DFT results

With r2SCAN, we obtain for the recoil ejection of F from the surface of initially bare MgO(100), then modified (O replaced by 2 F: 2.8 per nm²) (kick along the outward normal to the F atom, which has 4 F-Mg bonds to the surface and lies 2.01 Å below the highest atom, 1.41 nm² cell at 0 K) (remark: not checked against measurements) a neutral F removal energy at frozen geometry of 7.74 eV. With HSE06, we obtain for O vacancy near the amorphous ZrO2/amorphous Al2O3 interface (distance to interface 1 = 0.0 Å, in a-Al2O3, nearest neighbors 2 × Al, 1 × Zr) (remark: one site in one model) a total spin magnetic moment (q = +1) of 1 μB, a d_min(Al–Al) across the vacancy, q = +1 of 3.44 Å and a max. Hirshfeld spin per atom (Zr, q = +1) of 0.38 μB. Calculations on the aqueous equilibrium [Ce(H2O)8]³⁺ + C4H2O4²⁻ ⇌ [Ce(C4H2O4)(H2O)8]⁺ (ligand, in any protonation state: maleate) with ωB97M-V/SMD//B3LYP-D4 with no outer waters (remark: this method missed its lab check; the method's mean absolute error on like measurements is 9.3 log units) yield a log K for binding at 25 °C of 11.1 and a ΔrG° at 25 °C of -63.3 kJ mol⁻¹. Calculations on the recoil ejection of Si(CH3)2 from the surface of amorphous SiO2 covered with Si-CH3 at 4.1 per 100 Å² (Si(CH3)2 launched outward along the surface normal with 15.83 eV, all its atoms at one velocity, 2 Si-O surface bonds, Si 2.64 Å below the highest atom, 1.45 nm² cell at 0 K, single run, the outgoing fragment being the kicked atoms with any ligands still hanging on, minus any that broke away) with r2SCAN molecular dynamics (remark: a learned potential made the glass) yield a rise of the departing fragment at a time of 72.18 fs of 3.50 Å, a rise of the departing fragment at a time of 89.35 fs of 4.02 Å, a rise of the departing fragment at a time of 116.35 fs of 4.52 Å, a rise of the departing fragment at a time of 150.71 fs of 5.01 Å, a rise of the departing fragment at a time of 189.79 fs of 5.51 Å and a rise of the departing fragment at a time of 233.27 fs of 6.00 Å. With ωB97M-V/C-PCM//B3LYP-D4, we obtain for the aqueous oxidation of the Si-H bond of Si-H at a corner of a ten-atom cage cut from silicon and capped with H, as on a (111) face (a cluster model of silicon) by H2O2 with NH3 (nonconcerted oxidation, 3 additional explicit H₂O, 1 M preformed etchant complex) (remark: this method missed its lab check) a free energy of the pre-reaction complex with respect to the isolated reactants at 25 °C of 36.4 kJ mol⁻¹, a G(TS1) − G(separated reactants) for Si–O formation at 25 °C of 69.9 kJ mol⁻¹, a ΔGIM relative to the sum of the isolated reactants (adduct intermediate, T = 25 °C) of 63.0 kJ mol⁻¹ and a G(product complex) − G(separated reactants) at 25 °C of -373.4 kJ mol⁻¹. With rev-vdW-DF2, we obtain for the reaction Si3H8* → SiH3SiH2* + SiH3* on Si-terminated C54-TiSi2(111) precovered with 3.9 (Cp) per nm² (cell cross-section 1.82 nm^2) (remark: this method missed its lab check on clean surfaces' barriers; the layer has a lower arrangement that the search missed; the saddle has no imaginary mode on a rigid slab; the layer rearranges into a higher form than its reference, and a lower one may exist; DFT didn't follow the whole path; it binds differently on the clean surface; the clean surface's cell may differ in width) a coverage-induced shift of the transition-state energy from its clean-surface value, both relative to the gas phase of 2.35 eV. With transition-state theory on r2SCAN+rVV10, we obtain for an Al monomer on W(100) (remark: this method missed its lab check on barriers; the slab's magnetism may be an artefact; the prefactor is assumed, and may be tenfold off) a kex per path, adatom ↔ surface atom (T = 25 °C) of 8.1e-23 s⁻¹, a kex per path, adatom ↔ surface atom (T = 100 °C) of 8.9e-16 s⁻¹, a kex per path, adatom ↔ surface atom (T = 250 °C) of 9.4e-08 s⁻¹ and a kex per path, adatom ↔ surface atom (T = 400 °C) of 0.0026 s⁻¹. With r2SCAN, we obtain for an In atom (bonded to 6 O; 3.80 Å from the defect) at an O vacancy holding one H (charge +1; as H on metal; the missing O was bonded to 1 In, 2 Ga and 1 Zn; nearest metals Ga at 1.8 Å, In at 2.3 Å, Ga at 2.8 Å, Zn at 2.9 Å and Zn at 3.2 Å) in non-crystalline In–Ga–Zn oxide with [In]:[Ga]:[Zn] = 1:4:1 (remark: such values missed their lab check, which had only other elements; a learned potential made the glass) a nuclear quadrupole interaction constant C_Q(¹¹⁵In) of 195 MHz and an asymmetry ηQ of the quadrupole coupling tensor of 0.83. With HSE06, we obtain for an O vacancy with 2 F atoms added near the interface between amorphous Al2O3 and β-Ga2O3(-201) (distance from interface 2 into the amorphous Al2O3: 0.7 Å) (remark: one site in one model; the glass itself may hold the carrier; includes a wider rearrangement of the stack; this method missed its lab check) a (+1/0) charge transition level above the VBM of β-Ga2O3 of 0.98 eV. Calculations on one impact of a neutral 25 eV Ne atom on rearranged form of amorphous Si3N4 with F and NH (incident along the normal, aimed at a point 0.1 Å from the highest Si atom, on a line that passes 0.69 Å from F 0.6 Å above the top and 0.10 Å from Si 0.8 Å below the top, slab at 0 K, at the moment of the greatest force on the projectile) with PBEsol on r2SCAN geometries (remark: not checked against measurements; one trajectory, not a mean; a learned potential made the glass) yield a potential energy referenced to the undisturbed surface and a distant projectile of 9.29 eV. Calculations on the Si–vacancy complex (Si_Ga–Va_Ga) in cubic gallium arsenide (charge -1, spin 1/2, about C1 symmetry, nucleus: As with 4 Ga at 2.45 to 2.48 Å, 4.08 Å from the atom with the most spin) with DD-PBE0 on HSE06 geometries (remark: the isotropic part lacks core polarization) yield an isotropic part of the ⁷⁵As hyperfine interaction of 14.1 MHz and a ⁷⁵As anisotropic hyperfine constant b (A∥ = a + 2b) of 16.4 MHz. With DD-r2SCAN, we obtain for interstitial O next to interstitial O in InGaZnO4 in P2/m (with its cations ordered, net spin 0 μB at charge 0 and 1 μB at charge -1, in a metastable form at charge 0) (remark: a lower electronic state was found; it has rearranged away from the named sites; one charge is never the lowest (negative U); the pair isn't bound at some charges; from an extrapolated curve; such values missed their lab check) an energy released on relaxing charge state -1 from the equilibrium geometry of charge state 0 to its own of 4.68 eV. With optB86b-vdW on r2SCAN geometries, we obtain for Ir migration by the vacancy mechanism in TiSi in Pnma (on Si's site, paired with a vacancy of Si, axes b < c < a) (remark: the same calculation in r2SCAN missed its lab check; an upper bound) an activation energy of diffusion at a fixed vacancy concentration of 2.37 eV. Calculations on an O atom (neighbours Ga at 1.83 Å (which has 4 O), Zn at 1.92 Å (4 O), Zn at 2.00 Å (3 O); 3.23 Å from the defect) at an O vacancy (charge 0; the missing O was bonded to 4 Zn; nearest metals Zn at 1.8 Å, Zn at 1.8 Å, Zn at 1.9 Å, Zn at 3.0 Å and Ga at 3.3 Å) in amorphous Ga-Zn oxide (Ga:Zn = 1:1) (1 eV broadening, energy scale calibrated to ZnO's measured peak) with r2SCAN with a full core hole (remark: such values missed their lab check; a learned potential made the glass) yield a leading-edge position of the O K-edge XAS at σ_abs = 0.25 Mb of 531.70 eV, an E_centroid (O K-edge XAS, 528–548 eV) of 538.77 eV, an O K-edge NEXAFS peak position (1st of 4) of 533.3 eV, an O K-edge XAS peak position (peak 2 of 4) of 535.0 eV, an O K-edge photoabsorption peak location (no. 3 of 4) of 538.1 eV and an O K-edge XANES peak energy (peak 4 of 4) of 545.4 eV. With B2GP-PLYP-D3(BJ)//ωB97X-D3(BJ), we obtain for the gas-phase dissociative electron attachment e⁻ + Ni(allyl)(hfac) → Ni(hfac)⁻ + allyl (hfac: hexafluoroacetylacetonato) (remark: not checked against measurements; the double hybrid and the other functionals disagree; a ground state's spin is unsure; spin-contaminated; an electronic state is unsure) a thermodynamic threshold energy at 0 K of 2.11 eV. Calculations on Zr at an Ru site in a-Ru37Ta37N26 (mean across local environments, one per site) with RPBE on r2SCAN geometries (remark: not checked against measurements; a learned potential made the glass; only 2 sites gave a value) yield a substitution energy with bulk Zr and bulk Ru as reference states of -0.32 eV. Calculations on the ligand transfer F* + SiCl3(CH3) → Cl* + SiFCl2(CH3), which hands Cl to the added Zr atom (originally bonded to 6 F) on β-ZrF4(100) with one added ZrF4 unit (1.54 nm² cell) with r2SCAN+rVV10 yield a chlorine-zirconium distance in the transition-state geometry, for the bond that forms of 2.54 Å, a silicon-fluorine distance in the transition-state geometry, for the bond that forms of 1.85 Å, an interatomic Si-Cl distance in the activated complex (bond cleaved by the reaction) of 2.38 Å, an interatomic F-Zr distance in the activated complex (bond cleaved by the reaction) of 2.10 Å and a lower bound for the TS imaginary mode (magnitude) of 75 1/cm. Calculations on one impact of a neutral 25 eV Kr atom on clean Mo(110) surface (incidence: normal, aim offset: 0.1 Å from the highest Mo, impact parameters: 0.10 Å (Mo, top) and 1.47 Å (Mo, 2.1 Å below top), slab: 0 K) with r2SCAN molecular dynamics (remark: one trajectory, not a mean) yield a kinetic energy of the retained atoms at the end of the 702 fs run of 4.23 eV, an end-of-run PE gain (after 702 fs) of 6.64 eV and a heat carried away to the surrounding material via damping during the entire 702 fs simulation of 12.94 eV. Calculations on the Ag interstitial (Ag_i) in ScAl7N8 in Cm, #8 (ordered alloy) with HSE06 (remark: a lower state may be missing; a charge may not be stable; the carriers may be the host's own; this method missed its lab check) yield an upper limit of the stable charge-state range of 2 e. Calculations on interstitial Fe near the interface of SiO2 on Si(001) (model 2) (1.5 Å into the Si from interface 1, bonded to 4 O at charge +2, bonded to 6 Si at charge -2) with HSE06 (remark: one site in one model; one charge is only metastable; includes a wider rearrangement of the stack; the defect moves or rebonds away from this site) yield a (0/-1) charge transition level above the Si VBM of 1.76 eV, a trap level depth Ec − Et for the 0/-1 transition, relative to Ec of silicon of -0.63 eV, a thermodynamic transition level ε(0/-1) relative to the valence band maximum of amorphous SiO2 of 5.52 eV and a depth of the (0/-1) defect level below the conduction band edge of amorphous SiO2 of 1.95 eV. Calculations on CH3OH* + Cl* -> CH3O* + HCl* on Rh (100) with rev-vdW-DF2 (remark: this method missed its lab check; freeing the products takes more than this barrier; the path's real top is probably higher; only an estimate, as no saddle converged; a reactant or product has no intact minimum) yield an Ea relative to separately adsorbed reactants of 1.42 eV. With r2SCAN, we obtain for an O atom (bonded to 1 In and 2 Zn at 1.87 to 2.22 Å) in amorphous In-Ga-Zn oxide (In:Ga:Zn = 1:3:6) (defect-free, quenched sample 5) (remark: such values missed their lab check; a learned potential made the glass) a nuclear quadrupole coupling constant C_Q of ¹⁷O of 1.85 MHz and an asymmetry ηQ of the quadrupole coupling tensor of 0.72. With DD-r2SCAN, we obtain for the Mg–vacancy complex (Mg_Hf–Va_O) in m-hafnium oxide (O site in a shell of 4 Hf, mean radius 2.20 Å, charge states -1 and -2 with net moments of 1 μB and 0 μB respectively, the -1 state being metastable) (remark: such barriers missed their lab check, and real ones can be far lower) a ΔEb for electron capture, q = -1 (classical, from potential energy curves along the configuration coordinate) of 0.14 eV and a Marcus barrier for electron capture in charge state -1 of 0.13 eV. Calculations on the ligand-exchange channel leading from SiH(CH3)2(N(CH3)2) + Al(CH3)3 to Si(CH3)3(N(CH3)2) + AlH(CH3)2 in the gas phase with transition-state theory with Eckart tunneling on ωB97M-V//ωB97X-D3(BJ) (remark: not checked against measurements) yield a log10 of the high-pressure-limit rate constant (cm³ molecule⁻¹ s⁻¹) at 100 °C of -27.4, a log10 of the high-pressure-limit rate constant (cm³ molecule⁻¹ s⁻¹) at 200 °C of -25.2, a log10 of the high-pressure-limit rate constant (cm³ molecule⁻¹ s⁻¹) at 300 °C of -23.8 and a log10 of the high-pressure-limit rate constant (cm³ molecule⁻¹ s⁻¹) at 400 °C of -22.7.